ErNi4Cd in F-43m, Pd substituting for Ni, 1 in 16 by DFT-PBEsol -> substitution energy -0.37 eV
La$_{2}$BiO$_{2}$ in I4/mmm, point defect $\mathrm{C_{O}}$, 1 of 10 replaced by MS1 (remark: doubtful: it includes the strain energy of another functional's geometry) -> substitution energy 8.50 eV
ordered Cd$_{0.25}$Hg$_{0.75}$Se in I$\bar{4}$2m, point defect $\mathrm{Ga_{Cd}}$, 1 of 4 replaced by optB88-vdW (remark: doubtful: it includes the strain energy of another functional's geometry) -> substitution energy 0.13 eV
Ta$_{4}$Nb$_{2}$C$_{3}$ in P3m1, point defect $\mathrm{N_{C}}$ (site 1 of 3), 1 of 12 replaced by DFT-HSE06 -> substitution energy -0.64 eV